First-principles data

RPBE//rev-vdW-DF2 predicts that the reaction Rh(CH2CHCHCH2)(Cp)* → Rh(Cp)* + CH2CHCHCH2* on Rh(111) precovered with 12.7 H per nm² (1.57 nm² cell) (remark: no saddle was found on the path) has an apparent barrier along the proposed path, referenced to the gas-phase reactant of 1.63 eV.

rev-vdW-DF2 gives the splitting of surface-bound SiH2I2 into adsorbed SiH2I and one iodine adatom on the silicon-terminated (112) face of tetragonal WSi2 precovered with 8.0 chlorine atoms per square nanometer (1.24 nm² cell) (remark: this method missed its lab check on clean surfaces' barriers; the layer has a lower arrangement that the search missed; the surface itself rearranges; counts from the reactant's rearranged layer; the top may be too high, as its layer is in a higher form than the reactant's; may include a further rebuilding of the surface; no saddle, and the path may rise further) an apparent barrier along the proposed path, referenced to the gas-phase reactant of 2.08 eV.

RPBE//rev-vdW-DF2 predicts that Al(CH3)3(a) → Al(CH3)2(a) + CH3(a) on Mo(110) precovered with 4.5 × 10¹⁴ N(CH3)2/cm² (1.12 nm² cell) (remark: the layer rearranges into a higher form than its reference, and a lower one may exist; the barrier may be far too high, as the top wasn't joined to the reactant; no saddle, as the path falls straight to the products) has an apparent barrier along the proposed path, referenced to the gas-phase reactant of 3.28 eV.

rev-vdW-DF2 predicts that the BH3* → BH2* + H* step on iridium(111) carrying 2.5 preadsorbed N,N'-dimethylacetamidinate (Me-amd) ligands per nm² (1.61 nm² cell, Me-amd: N,N'-dimethylacetamidinate) (remark: this method missed its lab check on clean surfaces' barriers; any barrier to entering the layer is left out; no saddle was found on the path; further bonds break past the saddle; the top lies below the separated reactants or products) has an apparent barrier along the proposed path, referenced to the gas-phase reactant of -2.63 eV.

r²SCAN+rVV10//rev-vdW-DF2 gives the reaction NbF5* → NbF4* + F* on Si-terminated NbSi2(10-12) precovered with 13.7 F per nm² (1.53 nm² cell) (remark: the same calculation in rev-vdW-DF2 missed its lab check on clean surfaces' barriers; the surface itself rearranges; the layer rearranges into a higher form than its reference, and a lower one may exist; may include a further rebuilding of the surface; no saddle, and the path may rise further) an apparent barrier along the proposed path, referenced to the gas-phase reactant of 1.64 eV.

optB88-vdW//rev-vdW-DF2 predicts that MoF5(ads) → MoF4(ads) + F(ads) on tetragonal MoSi2(112) (Si termination, Si precoverage 16.9 nm⁻²) (1.24 nm² cell) (remark: the same calculation in rev-vdW-DF2 missed its lab check on clean surfaces' barriers; the layer has a lower arrangement that the search missed; the surface itself rearranges; counts from the reactant's rearranged layer; no saddle, as the path falls straight to the products) has an apparent barrier along the proposed path, referenced to the gas-phase reactant of -2.03 eV.

r²SCAN+rVV10//rev-vdW-DF2 predicts that the decomposition of SiHCl3* into SiCl3* and H* over Si-terminated C54 TiSi2(111) with C6H6 preadsorbed at 1.7 × 10¹⁴ cm⁻² (1.82 nm² cell) (remark: the same calculation in rev-vdW-DF2 missed its lab check on clean surfaces' barriers; any barrier to entering the layer is left out; no saddle, as the path falls straight to the products) has an apparent barrier along the proposed path, referenced to the gas-phase reactant of -0.45 eV.

optB88-vdW//rev-vdW-DF2 predicts that the reaction AlCl3* → AlCl2* + Cl* on Al-terminated γ-TiAl(110) precovered with 3.7 CH3CH(CH3)O per nm² (1.37 nm² cell) (remark: the same calculation in rev-vdW-DF2 missed its lab check on clean surfaces' barriers; the layer rearranges into a higher form than its reference, and a lower one may exist; the search may have missed a lower arrangement of the layer; any barrier to entering the layer is left out; no saddle, as the path falls straight to the products) has an apparent barrier along the proposed path, referenced to the gas-phase reactant of -1.69 eV.

RPBE//rev-vdW-DF2 gives the reaction Cu(hfac)(cod)* → Cu(cod)* + hfac* on Al-terminated θ-CuAl2(001) precovered with 1.6 CH3CH(CH2)CH3 per nm² (1.83 nm² cell, cod: 1,5-cyclooctadiene, hfac: hexafluoroacetylacetonate) (remark: the layer has a lower arrangement that the search missed; the layer rearranges into a lower form than its reference; no saddle was found on the path; the top lies below the separated reactants or products) an apparent barrier along the proposed path, referenced to the gas-phase reactant of -0.31 eV.